At the HSE06@PBE level, zinc-blende CdS [F-43m] (+2.25% biaxial strain in the (110) plane) shows a computed minimum vertical band gap of 1.850 eV. Measurements on unstrained CdS (zincblende, F-43m) find a band gap of 2.4 eV (300 K, direct). At the PBEsol+U level, delafossite YCuO₂ [R3̄m, no. 166] shows a V/N of 15.1 Å^3/atom. According to PBEsol, AlB2-type YB2 [P6/mmm] has a Debye temperature (elastic) of 800.3 K. According to PBEsol, rock-salt calcium monosulfide [Fm3̄m, no. 225] has a direction-averaged lattice contribution to the thermal conductivity at 300 K of 27.49 W m-1 K-1 and an orientation-averaged phonon thermal conductivity at 300 K for isotopically pure material of 29.55 W m-1 K-1.